Simulation summary

Crystal	Method	Remark	Result
reaction MgHCl⁺(g) → MgH⁺(g) + Cl(g)	ωB97M-V//ωB97X-D3(BJ)	not checked against measurements	dissociation energy D_0 1.35 eV
cyclo[CCCH(O)CHCHCH](ads) → CHCHCHCCCHO(ads) on Mo(110)	harmonic transition-state theory on rev-vdW-DF2	this method missed its lab check on barriers	lg(k_fwd/s⁻¹) at 200 °C 5.1; lg(k_fwd/s⁻¹) at 300 °C 6.6; lg(k_fwd/s⁻¹) at 400 °C 7.6; 300 °C reverse rate constant, log10(k/s⁻¹) -0.6